Computed values

When the (100) surface of YAsO in Imm2 (3.9 Å film) is calculated with DFT (PBEsol), the specific surface energy is 0.76 J m⁻².
When a (110)-oriented surface of tetragonal Ta-V-W compound TaVW4 in P4/mmm (6.7 Å film) is calculated with MACE-MPA-0 (machine-learned potential), the specific surface energy is 3.05 J m⁻².
We ran HISS on a Pd substitutional on Pt (Pd(Pt)) in tetragonal platinum silver selenide Pt2AgSe4 in I41/amd (1 in 8) (remark: doubtful: this method may have relaxed the cell to another structure than the given one) and found that its DOS within ~0.4 eV of E_F is 0.292 states/eV per atom.
We ran DFT (PBEsol) on a (010)-oriented surface of monoclinic mercury gallium selenide HgGa2Se2 in C2/m (3.7 Å film) and found that its ionization potential is 5.06 eV.
When tetragonal ordered K0.5Na0.5MgP in P4mm is calculated with DFT (r2SCAN), the cell length a is 4.381 Å and the c-axis lattice parameter is 7.283 Å.
We ran DFT (r2SCAN) on the (010) surface of Mn2Fe5 in P-1 (10.6 Å film) and found that its mean nearest-neighbour (NN) spacing is 2.436 Å, its height difference between the highest and lowest nuclei in the film is 10.59 Å and its shortest interatomic distance is 2.271 Å.
When a (11-20) film of Ti6GaN (about 12 Å thick (on the ordered crystal's own axes), with Sn for the outermost Ti) is calculated with DFT (PBEsol), the work function Φ is 3.83 eV.
We ran DFT (PBEsol) on a (100)-oriented surface of tetragonal calcium lead telluride Ca4PbTe5 in I4/mmm (4.5 Å film) and found that its ionization potential is 4.90 eV.
When a (100)-oriented surface of tetragonal Pd-Ni compound Pd4Ni5 in I4/mmm (7.8 Å film) is calculated with DFT (PBEsol), the calculated bandgap energy is 0.00 eV.
When the neutral Ag vacancy (V(Ag)) (6-fold site) in rhombohedral Ag-In compound Ag7In6 in R-3m (26-atom cell) is calculated with r2SCAN+SOC (remark: doubtful), the DOS within ~0.4 eV of E_F is 0.357 states/eV per atom.
We ran DFT (r2SCAN) on a neutral W antisite on the Pd site (W(Pd)) in cubic W-Pd compound WPd12 in Im-3 (26-atom cell) and found that its average outward movement of the atoms coordinating the defect site is -0.037 Å and its maximum host-atom displacement Δr_max is 0.095 Å.
When a Be substitutional on Sn (Be(Sn)) in hexagonal Ti-Sn compound Ti5Sn3 in P63/mcm (1 in 12) is calculated with hybrid DFT (HSE06), the energy of substitution is 1.08 eV.
We ran hybrid DFT (HSE06) on a (010)-oriented surface of monoclinic barium silver bismuth telluride BaAgBiTe3 in P21/m (4.5 Å film) and found that its calculated lowest direct bandgap is 2.033 eV.
We ran SCAN+rVV10 on a (100)-oriented surface of monoclinic Ca-Au-Ga compound CaAuGa in C2/m (7.7 Å film) (remark: doubtful: it includes the strain energy of another functional's geometry) and found that its specific surface energy is 1.20 J m⁻².
We ran hybrid DFT (HSE06) on a (100)-oriented surface of tetragonal Sr-Mg-In-Sn compound SrMg2InSn in I4mm (11.7 Å film) and found that its calculated bandgap energy is 0.00 eV.
We ran DFT (r2SCAN) on rhombohedral scandium carbide Sc3C in R-3m and found that its cell length a is 3.318 Å, its c-axis lattice parameter is 24.93 Å, its mass density is 3.079 g/cm³, its mean nearest-neighbour (NN) spacing is 2.535 Å and its shortest interatomic distance is 2.275 Å.
We ran GW (G0W0 from HSE06) on a neutral native Zn interstitial (Zn(i)) in tetragonal ordered Hg0.2Zn0.8S in I-4 (40-atom cell) and found that its calculated occupied-unoccupied gap is 1.825 eV.
When a Sb substitutional on P (Sb(P)) in monoclinic InAl3N3P in Pm (1 in 4) is calculated with hybrid DFT (HSE06) (remark: doubtful: the k-points may have missed a band edge, or a crossing of bands), the calculated occupied-unoccupied gap is 0.113 eV.
When hexagonal Ta4SnC2As in P-6m2 is calculated with DFT (PBEsol), the DOS within ~0.4 eV of E_F is 0.393 states/eV per atom.
When Sb substituting for Sn in GeSi5C5Sn in Pm (1 in 4) is calculated with hybrid DFT (HSE06), the DOS within ~0.4 eV of E_F is 0.076 states/eV per atom.
We ran OFR2 on the neutral P vacancy (V(P)) in hexagonal scandium phosphide Sc7P3 in P63mc (40-atom cell) and found that its DOS within ~0.4 eV of E_F is 1.000 states/eV per atom.
When the (100) surface of BaZnO2 in Pnma (6.0 Å film) is calculated with DFT (r2SCAN), the specific surface energy is 0.87 J m⁻².
When the neutral Cd vacancy (V(Cd)) (site 1 of 2) in monoclinic cadmium zinc oxide CdZn2O3 in Pm (24-atom cell) is calculated with hybrid DFT (HSE06), the calculated widest DOS gap near the Fermi level E_F is 0.946 eV, the calculated occupied-unoccupied gap is 0.419 eV, the total magnetization of the cell is 2 Bohr magnetons and the maximum spin magnetic moment on a single atom is 0.552 Bohr magnetons.
When a (100)-oriented surface of orthorhombic ordered GaP0.6As0.4 in Imm2 (7.8 Å film) is calculated with hybrid DFT (HSE06), the calculated lowest direct bandgap is 1.842 eV. In the lab, GaP0.6As0.4 (alloy, F-43m) shows a smallest direct gap of 2.16 eV (polycrystal, 1e+17 carriers per cm³, 300 K, electroreflectance).